DFT results

Calculations on Te incorporated on the O sublattice in alpha-Al2O3 (R-3c) (net spin 0 μB at charge +2 and 1 μB at charge +1) with r²SCAN + one-dimensional multiphonon theory with HSE06 coupling (remark: other routes probably dominate; such values missed their lab check badly, and real capture can be far faster) yield a direct MPE electron capture cross section at 300 K (initial charge +2) of 8.3e-23 cm².
Calculations on C on Si's site next to Ge on Si's site in β-Si3N4 (P63/m) (net spin 1 μB at charge -1 and 0 μB at charge -2) with HSE06 + one-dimensional multiphonon theory (remark: from an extrapolated curve; other routes probably dominate; such values missed their lab check badly, and real capture can be far faster) yield a direct non-radiative multiphonon capture cross-section for holes at 300 K, defect initially in charge state -2 of 1.7e-19 cm², a direct non-radiative multiphonon capture cross-section for holes at 150 K, defect initially in charge state -2 of 2e-19 cm², a direct non-radiative multiphonon capture cross-section for holes at 450 K, defect initially in charge state -2 of 3e-19 cm², a hole capture coefficient C_p at 300 K by direct multiphonon capture, initial charge state -2 of 1.9e-12 cm³/s and an activation energy of the hole capture cross section near 300 K for charge state -2 of 0.02 eV.
With DD-r²SCAN + one-dimensional multiphonon theory with HSE06 coupling, we obtain for a pair made of Mg incorporated on the Si sublattice and a native C interstitial in 4H-SiC (on the quasi-cubic site of Si, net spin 1 μB at charge +1 and 0 μB at charge 0, in a metastable form at charge +1) (remark: from an extrapolated curve; near or past the s-wave limit, so it only shows fast capture; such values missed their lab check badly, and real capture can be far faster) a direct non-radiative multiphonon capture cross-section for holes at 300 K, defect initially in charge state 0 of 4.3e-14 cm².
Calculations on a pair made of a substitutional Al atom and C in an interstitial position in Si-I (net spin 0 μB at charge +1 and 1 μB at charge 0, in a metastable form at charge 0) with HISS + one-dimensional multiphonon theory with HSE06 coupling (remark: it has rearranged away from the named sites; the same atoms are lower as another defect; from an extrapolated curve; other routes probably dominate; such values missed their lab check badly, and real capture can be far faster) yield a direct MPE electron capture cross section at 300 K (initial charge +1) of 3.9e-23 cm².
With DD-r²SCAN + one-dimensional multiphonon theory with HSE06 coupling, we obtain for a native O interstitial in o-HfO2 (Pca2_1) (net spin 1 μB at charge -1 and 0 μB at charge -2) (remark: one charge is never the lowest (negative U); from an extrapolated curve; near or past the s-wave limit, so it only shows fast capture; depends on where the coupling is taken; such values missed their lab check badly, and real capture can be far faster) a direct non-radiative multiphonon capture cross-section for holes at 300 K, defect initially in charge state -2 of 1.1e-14 cm².
With r²SCAN + one-dimensional multiphonon theory with HSE06 coupling, we obtain for Pd incorporated on the Ti sublattice in rutile TiO2 (net spin 1 μB at charge -1 and 2 μB at charge -2) (remark: a lower electronic state was found; depends on the cell's size; the host also self-traps holes; from an extrapolated curve; other routes probably dominate; such values missed their lab check badly, and real capture can be far faster) a direct non-radiative multiphonon capture cross-section for holes at 300 K, defect initially in charge state -2 of 1.1e-21 cm².
Calculations on Sc on Al's site next to interstitial H in wurtzite AlN (P63mc) (net spin 0 μB at charge +1 and 1 μB at charge 0, in a metastable form at charge 0) with HSE06 + one-dimensional multiphonon theory (remark: one charge is never the lowest (negative U); the carrier changes its orbital on the way; from an extrapolated curve; such values missed their lab check badly, and real capture can be far faster) yield a direct MPE electron capture cross section at 300 K (initial charge +1) of 9e-14 cm², a direct MPE electron capture cross section at 150 K (initial charge +1) of 2e-13 cm², a direct MPE electron capture cross section at 450 K (initial charge +1) of 5.5e-14 cm², an electron capture coefficient C_n at 300 K by direct multiphonon capture, initial charge state +1 of 1.9e-06 cm³/s and an E_σ for electron capture near 300 K, initial charge state q = +1 of -0.03 eV.
Calculations on S on O's site next to a vacancy of Ga in beta-Ga2O3 (C2/m) (on the Ga site with 4 O neighbours at a mean 1.84 Å and the O site with 3 Ga neighbours at a mean 1.87 Å, net spin 0 μB at charge +3 and 1 μB at charge +2) with r²SCAN + one-dimensional multiphonon theory with HSE06 coupling (remark: it has rearranged away from the named sites; the same atoms are lower as another defect; one charge is never the lowest (negative U); one vibration describes it poorly; from an extrapolated curve; such values missed their lab check badly, and real capture can be far faster) yield a direct MPE electron capture cross section at 300 K (initial charge +3) of 1.2e-14 cm².
Calculations on interstitial Zr in monoclinic ZrO2 (P21/c) (net spin 1 μB at charge +1 and 0 μB at charge 0) with r²SCAN + one-dimensional multiphonon theory with HSE06 coupling (remark: near or past the s-wave limit, so it only shows fast capture; such values missed their lab check badly, and real capture can be far faster) yield a direct MPE electron capture cross section at 300 K (initial charge +1) of 3.6e-13 cm².
Calculations on a pair made of Al incorporated on the Ga sublattice and a vacancy on the Zn sublattice in monoclinic ZnGaInO4 (P2/m) (with its cations ordered, net spin 1 μB at charge -1 and 0 μB at charge -2) with HISS + one-dimensional multiphonon theory with HSE06 coupling (remark: one charge is never the lowest (negative U); the carrier changes its orbital on the way; such values missed their lab check badly, and real capture can be far faster) yield a direct MPE electron capture cross section at 300 K (initial charge -1) of 1.7e-19 cm².
With HSE06 + one-dimensional multiphonon theory, we obtain for a pair made of Sc incorporated on the Ga sublattice and a native N interstitial in wurtzite GaN (P6_3mc) (net spin 2 μB at charge +1 and 1 μB at charge 0) (remark: from an extrapolated curve; such values missed their lab check badly, and real capture can be far faster) a direct non-radiative multiphonon capture cross-section for holes at 300 K, defect initially in charge state 0 of 4e-15 cm², a direct non-radiative multiphonon capture cross-section for holes at 150 K, defect initially in charge state 0 of 4.5e-15 cm², a direct non-radiative multiphonon capture cross-section for holes at 450 K, defect initially in charge state 0 of 4e-15 cm², a hole capture coefficient C_p at 300 K by direct multiphonon capture, initial charge state 0 of 4e-08 cm³/s and an activation energy of the hole capture cross section near 300 K for charge state 0 of 0.00 eV.
With HSE06 + one-dimensional multiphonon theory, we obtain for Au incorporated on the Hf sublattice in ordered Hf0.5Zr0.5O2 (Pc) (net spin 1 μB at charge -4 and 0 μB at charge -5, in a metastable form at charge -4) (remark: one charge is never the lowest (negative U); it has rearranged away from the named sites; an unsure charge correction; the repulsion is overstated; such values missed their lab check badly, and real capture can be far faster) a direct MPE electron capture cross section at 300 K (initial charge -4) of 1.3e-23 cm², a direct MPE electron capture cross section at 450 K (initial charge -4) of 2.5e-22 cm², an electron capture coefficient C_n at 300 K by direct multiphonon capture, initial charge state -4 of 1.1e-16 cm³/s and an E_σ for electron capture near 300 K, initial charge state q = -4 of 0.20 eV.
With r²SCAN + one-dimensional multiphonon theory with HSE06 coupling, we obtain for a pair made of C incorporated on the O sublattice and K in an interstitial position in alpha-quartz SiO2 (net spin 2 μB at charge +1 and 1 μB at charge 0, in a metastable form at charge +1) (remark: one vibration describes it poorly; from an extrapolated curve; near or past the s-wave limit, so it only shows fast capture; such values missed their lab check badly, and real capture can be far faster) a direct non-radiative multiphonon capture cross-section for holes at 300 K, defect initially in charge state 0 of 1.5e-14 cm².
Calculations on Fe on Ga's site in zinc-blende GaAs (F-43m) (net spin 5 μB at charge 0 and 4 μB at charge -1) with HSE06 + one-dimensional multiphonon theory (remark: other routes probably dominate; such values missed their lab check badly, and real capture can be far faster) yield a direct non-radiative multiphonon capture cross-section for holes at 300 K, defect initially in charge state -1 of 1.8e-17 cm², a direct non-radiative multiphonon capture cross-section for holes at 150 K, defect initially in charge state -1 of 4.3e-18 cm², a direct non-radiative multiphonon capture cross-section for holes at 450 K, defect initially in charge state -1 of 4.6e-17 cm², a hole capture coefficient C_p at 300 K by direct multiphonon capture, initial charge state -1 of 2.7e-10 cm³/s and an activation energy of the hole capture cross section near 300 K for charge state -1 of 0.06 eV.
Calculations on Ag incorporated on the Mg sublattice in cubic MgO (Fm-3m) (net spin 1 μB at charge 0 and 0 μB at charge -1) with HSE06 + one-dimensional multiphonon theory (remark: from an extrapolated curve; other routes probably dominate; depends on where the coupling is taken; such values missed their lab check badly, and real capture can be far faster) yield a direct non-radiative multiphonon capture cross-section for holes at 300 K, defect initially in charge state -1 of 1.6e-21 cm², a direct non-radiative multiphonon capture cross-section for holes at 150 K, defect initially in charge state -1 of 1.7e-21 cm², a direct non-radiative multiphonon capture cross-section for holes at 450 K, defect initially in charge state -1 of 3e-21 cm², a hole capture coefficient C_p at 300 K by direct multiphonon capture, initial charge state -1 of 1.3e-14 cm³/s and an activation energy of the hole capture cross section near 300 K for charge state -1 of 0.02 eV.
With DD-r²SCAN + one-dimensional multiphonon theory with HSE06 coupling, we obtain for Tc incorporated on the Zn sublattice in B4 ZnO (net spin 3 μB at charge +2 and 4 μB at charge +1, in a metastable form at charge +2) (remark: near or past the s-wave limit, so it only shows fast capture; such values missed their lab check badly, and real capture can be far faster) a direct MPE electron capture cross section at 300 K (initial charge +2) of 2.5e-13 cm².